r²SCAN run on Ru vacancy in a stack of amorphous Al2O3 between Ru(0001) electrodes, 4.2 Å into the electrode, measured from interface 1, bonded to 12×Ru, 10.5×10¹³/cm² (remark: one site in one model; only its sign was checked against measurements) finished: shift of the electron barrier (positive if the effective work function rises) = 0.00 eV